[AM05] Pt₂Mg₃ [P-3m1]: lowest optical phonon at the zone centre (negative if imaginary) = 95.64 cm⁻¹
[LDA] HfTa [Pm-3m], biaxial ε∥ = -1.5%, (001) plane: lowest optical phonon at the zone centre (negative if imaginary) = 145.7 cm⁻¹
[LDA] CaIn₂I₄ [C2/m]: lowest optical phonon at the zone centre (negative if imaginary) = 29.52 cm⁻¹
[PET-OMat-S (machine-learned potential)] Fe₇V₆ [R-3m]: lowest optical phonon at the zone centre (negative if imaginary) = 113.3 cm⁻¹